Calculated properties

Mo(110), with half a layer of O in threefold hollows (2×1), surface Mo atom (bonded to O and 10 Mo, and to Cl of the adsorbate; 1.1 Å below the adsorbate-free surface's top heavy atom; one of 4 alike) beside reacted Cl2 (split into 2 × Cl (on Mo)), coverage 0.89 per nm² | r2SCAN ΔSCF on r2SCAN+rVV10 geometries (remark: other products may be lower) | Mo 3d5/2 BE (vs. E_F, one-point calibration to experiment): 228.08 eV | Mo 3d5/2 binding energy shift relative to the substrate peak: 0.18 eV | Mo 3d5/2 XPS shift due to initial-state effects, measured from the substrate's own peak: 0.31 eV | ΔBE_final(Mo 3d5/2) vs. substrate peak: -0.13 eV